DFT results

| crystal | space group | case | method | remark | result |
|---|---|---|---|---|---|
| Ge3Si3N8 | R3 | -3% uniaxial strain along [0001] | GLLB-SC | - | mean electron mass 0.37 m_e |
| TiMn₂ZnO₆ | No. 146 | under biaxial strain of -1.5% in the (0001) plane | r²SCAN+rVV10 | - | volume 10 Å³/atom |
| AuMnAgAsTe₄ | No. 82 | - | r²SCAN | - | energy of formation -0.1 eV/atom |
| C₈H₁₂Cl₄N₄O₂V₂ | No. 2 | - | SCAN+rVV10 | - | largest spin moment on one atom 1.010 μB |
| Na9PTe3 | Pm-3m | - | PBEsol+D3(BJ) | - | mean electron mass 0.20 m_e |
| In2Al4P3Sb3 | P3m1 | - | LDA | doubtful: it includes the strain energy of another functional's geometry | energy of formation -0.2 eV/atom |
| Fe₂TaSc₂ | No. 65 | - | HSE06 | - | computed band gap 0.0 eV |
| La2GeBr2 | P-3m1 | - | r²SCAN+D3(BJ) | - | bulk modulus 27 GPa |
| Ba3Hf2S7 | I4/mmm | - | HSE06 | - | computed smallest direct gap 1.807 eV; hole mass (harmonic mean over directions) 0.767 m_e |
| AlNb₃Hf₂N₆ | No. 38 | - | SevenNet-0 (machine-learned potential) | without LO-TO splitting | top optical phonon 624 cm-1 |
| MnTi2Se4 | C2/m | spins up-up-down | PBEsol | - | largest spin moment on one atom 3.554 μB; energy relative to the parallel start 25.93 meV per Mn atom; density of states within about 0.4 eV of the Fermi level 0.622 states/eV per atom; spin polarisation near the Fermi level -3.77 % |
| ordered In₀.₇₅Ga₀.₂₅As₀.₂₅Sb₀.₇₅ | No. 160 | under biaxial strain of +1.6% in the (101̄0) plane | PET-OMat-S (machine-learned potential) | - | volume 34 Å³/atom |